DFT results

* orthorhombic Ba5Pd2Sn (Fmmm), Sr-on-Ba substitution (site 3 of 3), 1 in 20: MS1 (remark: doubtful: it includes the strain energy of another functional's geometry) substitution energy E_sub -0.09 eV
* Ta3Nb4CN6 (I4mm), O substituting for N (site 3 of 6), 3.33% O: DFT-HSE06 DOS within ~0.4 eV of E_F 0.303 states/eV per atom
* Ag4Zn (C2/m), (001) surface, 9.0 Å film: AM05 E_surf 1.36 J/m²
* tetragonal Hf5ZrCo4 (P4/mmm), (110) surface plane, 4.4 Å film: DFT-PBEsol magnetic moment per atom 0.00 μB per atom